AM05 predicts that orthorhombic ordered ZrRhIn0.5Ga0.5 (space group #38) has a density of states within about 0.4 eV of the Fermi level of 0.741 states/eV per atom.

DFT-r2SCAN gives hexagonal Sn2PtIrMg4 (space group #187) a density of states within about 0.4 eV of the Fermi level of 0.193 states/eV per atom.

DFT-PBEsol gives a neutral Mg vacancy in Ca2Mg3Zn (space group P63/mmc) (36-atom cell) a density of states within about 0.4 eV of the Fermi level of 0.613 states/eV per atom.

rev-vdW-DF2 predicts that a neutral Ta-on-Mo antisite in TaMoS4 (space group P-6m2) (24-atom cell) has a density of states within about 0.4 eV of the Fermi level of 0.489 states/eV per atom.

r2SCAN+SOC predicts that CaPt4Al6 (space group P-6m2) has a density of states within about 0.4 eV of the Fermi level of 0.354 states/eV per atom.

DFT-HSE06 gives MgZn5B2N6 (space group I4/mmm) a density of states within about 0.4 eV of the Fermi level of 0.017 states/eV per atom.

DFT-r2SCAN predicts that Br substituting for Cl (6-fold site) in Li6FeCl8 (space group Fm-3m) (6.25% Br) (remark: doubtful: the average over energy may be far from the value at the Fermi level itself, and can even change the other way) has a density of states within about 0.4 eV of the Fermi level of 0.188 states/eV per atom.

r2SCAN+D3(BJ)-ATM predicts that a N atom occupying an O lattice site in cubic ZrHf3O (space group #221) (1 of 8 replaced) has a density of states within about 0.4 eV of the Fermi level of 0.683 states/eV per atom.

optB86b-vdW predicts that a Sr atom occupying a Ca lattice site in rhombohedral Zn3RuCa2 (space group #166) (1 of 8 replaced) has a density of states within about 0.4 eV of the Fermi level of 0.532 states/eV per atom.

DFT-PBEsol predicts that a Sb atom occupying a Nb lattice site in cubic NbRb2Cl6 (space group #225) (1 of 4 replaced) (remark: doubtful: the average over energy may be far from the value at the Fermi level itself, and can even change the other way) has a density of states within about 0.4 eV of the Fermi level of 0.614 states/eV per atom.

r2SCAN+SOC gives tetragonal Sn4CdTe5 (space group #139) a density of states within about 0.4 eV of the Fermi level of 0.124 states/eV per atom.

DFT-PBEsol predicts that Au substituting for Mg (site 3 of 3) in Mg9In4 (space group I4/m) (1 in 27) has a density of states within about 0.4 eV of the Fermi level of 0.384 states/eV per atom.

DFT (LDA) gives a neutral Ag vacancy (next to 8 Ag, 3 Mg and 1 Y) in MgYAg6 (space group C2/m) (32-atom cell) a density of states within about 0.4 eV of the Fermi level of 0.407 states/eV per atom.

r2SCAN+D3(BJ)-ATM+SOC predicts that Nb2Sn (space group I4/mmm) has a density of states within about 0.4 eV of the Fermi level of 0.489 states/eV per atom.

HISS predicts that a neutral vacant Cr site in tetragonal PdPt2Cr (space group #123) (32 atoms per supercell) has a density of states within about 0.4 eV of the Fermi level of 0.534 states/eV per atom, a spin polarisation near the Fermi level of 37.28 %, a net spin moment of the cell of 17.57 μB and a largest spin moment on one atom of 3.727 μB.

vdW-DF predicts that a neutral Se antisite on the S site (next to 3 Ta) in trigonal TaHf2S2Se4 (space group #156) (36 atoms per supercell) has a density of states within about 0.4 eV of the Fermi level of 0.281 states/eV per atom.